Q: What does SCAN give for the (001) facet of B1 magnesium sulphide (t_film = 7.8 Å)?
A: The ionisation energy is 5.79 eV.

Task: estimate the r²SCAN result for the (11-20) surface of KO3Br (space group R3m) (12.1 Å film).
Answer: EA 2.12 eV

Q: What does PBEsol+D3(BJ) give for alpha-Ga2O3 (space group R-3c) (remark: doubtful: it includes the strain energy of another functional's geometry)?
A: The heat of formation is -1.99 eV/atom.
As measured, Ga2O3 (C2/m) has a formation enthalpy of -259.9 kcal/mol (298 K).

Task: estimate the LAK result for a neutral N vacancy (site 2 of 8) in SnGeSi4N8 (space group Pm) (28-atom cell).
Answer: computed electronic gap between occupied and empty levels 0.000 eV

Q: What does r²SCAN give for a neutral C interstitial in Ti3MoAl8 (space group Imm2) (24-atom cell)?
A: The maximum host-atom displacement is 0.183 Å.

Q: What does GGA-PBE give for HfSnSiGeO8 (space group Imm2)?
A: The mass density is 6.741 g/cm^3, the avg. NN distance rNN is 1.888 Å, the Sn–neighbour distance averaged over the 6 closest atoms is 2.074 Å and the Hf–neighbour distance averaged over the 6 closest atoms is 2.074 Å.

Q: What does GLLB-SC give for the (0001) facet of corundum-type indium sesquioxide (space group R-3c) (t_film = 7.4 Å)?
A: The computed band gap Eg is 3.36 eV.
Measurements on bulk In2O3 (corundum (α), R-3c) find an optical gap of 3.7 eV.

Q: What does GGA-PBE give for Zn-site Cu (site 5 of 5) in MgZn5O6 (space group Cm) (1 out of 15)?
A: The total spin moment per cell is 1 Bohr magnetons and the maximum local spin moment is 0.561 Bohr magnetons.

Task: estimate the GGA-PBEsol result for the (100) facet of TaMnSi4 (space group C2/m) (t_film = 7.8 Å).
Answer: computed band gap Eg 0.00 eV

Task: estimate the GGA-PBEsol result for Ga3Al2AsSb4 (space group Imm2).
Answer: computed band gap Eg 0.28 eV

Q: What does PET-OMat-S (machine-learned potential) give for a neutral Sb-on-Ga antisite defect in gallium antimonide (supercell of 32 atoms, under antimony-rich conditions)?
A: The E_f is 1.24 eV.

Q: What does HSE06@PBE give for the (110) facet of MgSnP2 (space group I-42d) (t_film = 8.4 Å)?
A: The ionisation energy is 5.90 eV.

Task: estimate the HSE06@PBE result for a neutral C interstitial defect in wurtzite zinc(II) selenide (space group P63mc) (36-atom supercell).
Answer: computed electronic gap between occupied and empty levels 1.079 eV

Q: What does SevenNet-l3i5 (machine-learned potential) give for Hg5ZnSe3Te3 (space group Cm)?
A: The θD from elastic constants is 132.3 K.

Task: estimate the GGA-PBEsol result for the (110) facet of zinc germanate (space group I-42d) (t_film = 5.0 Å).
Answer: E_surf 0.79 J/m^2

Q: What does r²SCAN give for the (11-20) facet of Cd3Hg2S4Se (space group R3m) (t_film = 8.5 Å) (remark: doubtful: it includes the strain energy of another functional's geometry)?
A: The E_surf is 0.33 J/m^2.

Task: estimate the PET-OMat-S (machine-learned potential) result for Sn2Ge3Si3 (space group R3m).
Answer: heat of formation 0.11 eV/atom

Q: What does GGA-PBEsol give for FePtNi6 (space group Fm-3m)?
A: The heat of formation is -0.06 eV/atom.

Q: What does GGA-PBEsol give for the (0001) surface of hcp Au (space group P63/mmc) (12.2 Å film)?
A: The E_surf is 0.93 J/m^2.
Measurements on Au (Fm-3m) find a mean surface energy of 1.41 J/m² (near melting point).

Task: estimate the GGA-PBE result for P substituting for C (next to 6 Nb) in TiNb3Al2C2 (space group P3m1) (1 in 8) (remark: doubtful: it includes the strain energy of another functional's geometry).
Answer: energy of substitution 1.75 eV

Q: What does MACE-MPA-0 (machine-learned potential) give for Nb substituting for Mo in MoN2 (space group P63/mmc) (1 in 8)?
A: The energy of substitution is -1.40 eV.

Q: What does GGA-PBEsol give for Ga2BSbAs2 (space group P3m1)?
A: The computed smallest valence-to-conduction band gap at the same k-point is 0.704 eV.

Task: estimate the revPBE result for SrMg (space group Pm-3m).
Answer: average DOS within approximately ±0.2 eV of the Fermi level 0.915 states/eV per atom and mean Fermi velocity ⟨vF⟩ 4.765 10⁵ m/s

Q: What does GGA-PBE give for In2GaAlN4 (space group Pm)?
A: The Ga–neighbour distance averaged over the 4 closest atoms is 1.981 Å and the In–neighbour distance averaged over the 4 closest atoms is 2.175 Å.

Q: What does WC give for O substituting for N (next to 4 Hf, 1 Ti and 1 Zr) in HfZrTiN3 (space group I4mm) (16.7% O)?
A: The average DOS within approximately ±0.4 eV of the Fermi level is 0.370 states/eV per atom.

Q: What does GGA-PBE give for Al-site Ga (next to 6 Al, 6 Ni and 1 Pt) in PtNi3Al4 (space group R3) (12.5% Ga-doped) (remark: doubtful)?
A: The average DOS within approximately ±0.4 eV of the Fermi level is 0.279 states/eV per atom.

Task: estimate the WC result for the (10-10) surface of LiIO3 (space group P63) (4.7 Å film).
Answer: computed smallest valence-to-conduction band gap at the same k-point 4.215 eV

Task: estimate the PET-OMat-S (machine-learned potential) result for Ga6PN2As3 (space group P31m).
Answer: heat of formation -0.19 eV/atom

Task: estimate the r2SCAN+D4 result for an atomically thin sheet of Bi3Se4 (space group R-3m) (2-layer).
Answer: WF 4.60 eV

Q: What does WC give for the (0001) facet of Cu3Sn (space group P63/mmc) (t_film = 4.3 Å)?
A: The average DOS within approximately ±0.2 eV of the Fermi level is 0.519 states/eV per atom.

Task: estimate the GGA-PBEsol result for Ni-site Cu in PdNiGeSi (space group Pmm2) (25% Cu-doped) (remark: doubtful).
Answer: lattice parameter b 3.296 Å

Task: estimate the LDA result for a neutral Si vacancy (site 2 of 5) in SnSi7 (space group Cmm2) (24-atom supercell).
Answer: computed electronic gap between occupied and empty levels 0.000 eV